First-principles data

1. ClY (R-3m, No. 166), free-standing 2D crystal, 3-layer slab: DFT (LDA) density of states within about 0.2 eV of the Fermi level 1.753 states/eV per atom
2. AgCuLa2Si2 (P-6m2, No. 187), (11-20) slab, 6.4 Å thick film: MACE-MPA-0 (machine-learned potential) surface energy 1.1 J/m2
3. CHfNNb (R3m, No. 160), point defect Zr_Hf, 7.69% Zr doping: AM05 density of states within about 0.4 eV of the Fermi level 0.320 states/eV per atom
4. CoCuSb2Ti2 (R3m, No. 160): MACE-MPA-0 (machine-learned potential) formation energy -0.4 eV/atom
5. AgAl2Co (P4/mmm, No. 123), (1 1 0) slab, 8.1 Å thick film: DFT (PBEsol) surface energy 1.6 J/m2
6. HfO4Si (Cmmm, No. 65), (0 1 0) slab, 6.5 Å thick film: DFT (PBE) electron affinity 5.5 eV
7. CdCl6Ti, free-standing 2D crystal: DFT (PBEsol) ionization energy 7.8 eV
8. MoN6NbWZr3 (Cm, No. 8): optB88-vdW volume 12 Å³/atom
9. ordered HgSe0.4Te0.6 (C2, No. 5), (1 0 0) slab, 15.4 Å thick film: revPBE (remark: doubtful: it includes the strain energy of another functional's geometry) surface energy 0.2 J/m2
10. orthorhombic O5V2 (Pmmn, No. 59), (0 1 0) slab, 11.6 Å thick film: DFT (LDA) electron affinity 5.9 eV; vs observed: O5V2 (Pmmn): electron affinity = 6.46 eV
11. GeHf2O8Ti (P1, No. 1): DFT (LDA) calculated band gap 3.0 eV
12. Ge2SeSnTe2 (P3m1, No. 156): PET-OMAD-S (machine-learned potential) lowest optical phonon at the zone centre (negative if imaginary) 59.34 cm⁻¹